DFT results

- intermediate complex on the reactant side of the transition state for the gas-phase insertion WBr₅ + SiHCl → W(SiHBrCl)Br₄, doublet state: ωB97X-D3(BJ) entropy at 298 K and 1 bar relative to the separated reactants -174.5 J/(mol K), W-H distance (additional bond between the two reactants) 1.83 Å, W-H Mayer bond order (additional bond between the two reactants) 0.48, total Hirshfeld charge on the first reactant's atoms 0.02 e, net spin population on the first reactant's atoms 1.01
- product complex of the gas-phase abstraction Cu(acac)2 + NH2 → Cu(CH3C(O)CHC(CH2)O)(acac) + NH3, triplet; acac: acetylacetonate: ωB97X-D3(BJ) entropy at 298 K and 1 bar relative to the separated reactants -117.9 J/(mol K), Cu-N distance (additional bond between the two reactants) 2.33 Å, Cu-N Mayer bond order (additional bond between the two reactants) 0.17, total Hirshfeld charge on the first reactant's atoms 0.02 e, net spin population on the first reactant's atoms 2.00
- product complex of the gas-phase protolysis Al(CH3CH(CH3)O)(CH3)2 + CH3OH → Al(CH3O)(CH3)2 + CH3CH(CH3)OH, singlet spin state: ωB97X-D3(BJ) entropy at 298 K and 1 bar relative to the separated reactants -173.9 J/(mol K), total Hirshfeld charge on the first reactant's atoms 0.10 e
- initial complex formed between ZrCl₄ and CH₃SH in the gas phase before protolytic cleavage to Zr(CH₃S)Cl₃ and HCl, singlet spin state: ωB97X-D3(BJ) entropy at 298 K and 1 bar relative to the separated reactants -143.8 J/(mol K), total Hirshfeld charge on the first reactant's atoms -0.24 e
- product complex of the gas-phase ligand exchange Rh(acac)(cod) + SiCl4 → Rh(cod)Cl + SiCl3OC(CH3)(CHC(CH3)(O)), singlet; acac: acetylacetonate, cod: 1,5-cyclooctadiene: ωB97X-D3(BJ) entropy at 298 K and 1 bar relative to the separated reactants -179.6 J/(mol K), Rh-Cl distance (additional bond between the two reactants) 2.40 Å, Rh-Cl Mayer bond order (additional bond between the two reactants) 0.48, total Hirshfeld charge on the first reactant's atoms 0.37 e
- pre-reaction adduct of Ir(Me-amd)(CO)₂ and HI on the gas-phase oxidative-addition path to IrH(Me-amd)I(CO)₂, singlet; Me-amd: N,N'-dimethylacetamidinate: ωB97X-D3(BJ) entropy at 298 K and 1 bar relative to the separated reactants -152.0 J/(mol K), total Hirshfeld charge on the first reactant's atoms 0.19 e
- the product complex of the gas-phase ligand exchange SnH3Cl + AlH3 → SnH4 + AlH2Cl, singlet: ωB97X-D3(BJ) entropy at 298 K and 1 bar relative to the separated reactants -118.0 J/(mol K), Sn-Al distance (additional bond between the two reactants) 3.20 Å, Sn-Al Mayer bond order (additional bond between the two reactants) 0.17, total Hirshfeld charge on the first reactant's atoms 0.03 e
- intermediate complex on the reactant side of the transition state for the gas-phase insertion IrCl₃ + SiCl₂ → Ir(SiCl₃)Cl₂, triplet state: ωB97X-D3(BJ) entropy at 298 K and 1 bar relative to the separated reactants -168.8 J/(mol K), total Hirshfeld charge on the first reactant's atoms -0.32 e, net spin population on the first reactant's atoms 1.89